## GaCd2LiSe4 in #82, Na-for-Li substitution, 1 in 4
r2SCAN+rVV10 results
remark: doubtful: it includes the strain energy of another functional's geometry
substitutional energy: 0.6 eV

## Rh6YbP4 in #143, S-for-P substitution (9-fold site), 1 in 12
SevenNet-0 (machine-learned potential) results
remark: doubtful
substitutional energy: 2.1 eV

## Ru3MoTi4 in #123, Hf-for-Ti substitution (next to 8 Ru), 1 in 16
DFT-PBEsol results
substitutional energy: 0.2 eV

## Sn2Hf3S2Se8 in #164, Sb-for-Sn substitution, 1 in 6
DFT-PBEsol results
remark: doubtful: it includes the strain energy of another functional's geometry
substitutional energy: 0.8 eV

## Mn4WTi in #216, Mg-for-Ti substitution, 1 in 4
DFT-PBEsol results
substitutional energy: 1.5 eV

## cubic antiperovskite SnBa3O, H-for-O substitution, 1 in 8
MACE-MPA-0 (machine-learned potential) results
substitutional energy: 4.8 eV

## tetragonal TiSrO3, Pb-for-Ti substitution, 1 in 8
PET-OMat-S (machine-learned potential) results
substitutional energy: 7.9 eV

## α-AuTi, Pb-for-Au substitution, 1 in 16
DFT-PBEsol results
substitutional energy: 1.3 eV

## AlAu2Hf3 in #227, Ag-for-Au substitution, 1 in 8
hybrid DFT (HSE06) results
remark: doubtful: it includes the strain energy of another functional's geometry
substitutional energy: 1.1 eV

## WB in C2/c, Pt substituting for W, 1 in 14
vdW-DF-cx results
remark: doubtful: it includes the strain energy of another functional's geometry
substitutional energy: 1.9 eV

## Y3InN2 in P63/mmc, Ti substituting for Y (3-fold site), 1 in 18
DFT (r2SCAN) results
substitutional energy: 0.6 eV

## Hf2TiSSe5 in P3m1, Cl substituting for S, 1 in 4
r2SCAN+D3(BJ)-ATM+SOC results
remark: doubtful: it includes the strain energy of another functional's geometry
substitutional energy: 0.1 eV

## Ni5GeSi in #123, Zn-for-Ge substitution, 1 in 4
DFT (r2SCAN) results
substitutional energy: 0.8 eV

## FeMnSi4 in #123, Ge-for-Si substitution (next to 4 Mn and 1 Si), 1 in 36
DFT-PBEsol results
substitutional energy: 0.7 eV

## CdGe2O5 in P-1, Cu substituting for Cd, 1 in 4
r2SCAN+rVV10 results
remark: doubtful: it includes the strain energy of another functional's geometry
substitutional energy: 1.9 eV

## Al2Ga4P3As3 in #6, Se-for-P substitution (site 1 of 3), 1 in 6
DFT (r2SCAN) results
substitutional energy: 0.8 eV

## IrCa4O6 in #167, C-for-O substitution, 1 in 24
DFT (r2SCAN) results
substitutional energy: 5.5 eV

## Co3Si in #194, W-for-Si substitution, 1 in 6
mBEEF results
substitutional energy: 1.4 eV

## TaCrGaC in P-3m1, Se substituting for C (next to 6 Cr), 1 in 8
DFT-PBEsol results
substitutional energy: 2.1 eV

## GaCo3Hf3 in #63, Si-for-Ga substitution, 1 in 6
r2SCAN+SOC results
remark: doubtful: it includes the strain energy of another functional's geometry
substitutional energy: -0.5 eV

## CdPb3S4 in #44, In-for-Pb substitution (5-fold site), 1 in 9
DFT (LDA) results
remark: doubtful
substitutional energy: 0.3 eV

## Ta2Si in #62, Ti-for-Ta substitution (10-fold site), 1 in 16
r2SCAN+rVV10 results
substitutional energy: -0.4 eV

## L12 Ir3V, Mg-for-vanadium substitution, 1 in 8
DFT-PBEsol results
substitutional energy: 0.9 eV

## Al3RhSc3Si2 in #189, Zn-for-Al substitution, 1 in 9
DFT-PBEsol results
substitutional energy: 0.3 eV

## Al2PtV in #123, Au-for-Pt substitution, 1 in 8
DFT-PBEsol results
substitutional energy: 1.1 eV

## IrO2 in #136, Pb-for-Ir substitution, 1 in 8
SCAN results
remark: doubtful: it includes the strain energy of another functional's geometry
substitutional energy: 0.8 eV

## A15 IrMo3, Hf-for-Mo substitution, 1 in 24
MS-PBEl results
remark: doubtful: it includes the strain energy of another functional's geometry
substitutional energy: -0.7 eV

## Mo2NbHf3N6 in #146, Ta-for-Nb substitution, 1 in 4
hybrid DFT (HSE06) results
substitutional energy: 0.0 eV

## MgC2 in #136, Cd-for-Mg substitution, 1 in 16
DFT (LDA) results
remark: doubtful: it includes the strain energy of another functional's geometry
substitutional energy: 2.2 eV

## Hf2Si in #140, Ag-for-Hf substitution, 1 in 16
OFR2 results
remark: doubtful: it includes the strain energy of another functional's geometry
substitutional energy: 2.5 eV

## GaAgBaGe2 in #119, Zn-for-Ga substitution, 1 in 5
BEEF-vdW results
substitutional energy: -0.1 eV

## β-Mn-type Al2Mo3C, Zn-for-Al substitution, 1 in 16
PET-OMat-S (machine-learned potential) results
remark: doubtful: the cells may differ in a second way, such as a distortion that only some of them made, so their differences needn't come from the stated change
substitutional energy: 0.3 eV